Computed values

Compound & Case & Method & Remark & Reaction energy (final less initial state) [eV] \\
\hline
Ga dangling bond back-bonded to three N atoms near the interface of SiO$_{2}$ on the polar faces of GaN & 0.7 Å into the GaN from interface 1, the Ga face, (0001), of GaN against SiO2, total charge 0, reaction: among the atoms of Ga-H + HF, a step that breaks Ga-O and F-H and forms Ga-F and H-H & RPBE & one path at one site in one model; the H2 is bound to the site; an end point may not be fully relaxed; the path dips below its end; not checked against measurements & -0.50 \\
Ge DB with Ge_2O backbonding near the HfO$_{2}$/Ge(001) interface & 0.4 Å into the Ge from interface 2, the lower (001) face of Ge against HfO2, total charge 0, reaction: among the atoms of Ge-H + HF, a step that breaks Ge-H, O-Hf, Hf-O, O-H and Hf-F and forms Ge-F, Hf-O and H-H & HSE & one path at one site in one model; an end point may not be fully relaxed; may include a change elsewhere in the stack; the path dips below its start; not checked against measurements & 1.15 \\
Si DB with Si_2O backbonding near the HfSiO$_{4}$/Si(001) interface & 0.7 Å into the Si from interface 1, the upper (001) face of Si against HfSiO4, total charge 0, reaction: Si• + H2O → Si-OH + H & RPBE & one path at one site in one model; the start was held apart, and is no minimum; the released atom ends up bonded, not free; the path dips below its start; not checked against measurements & -0.44 \\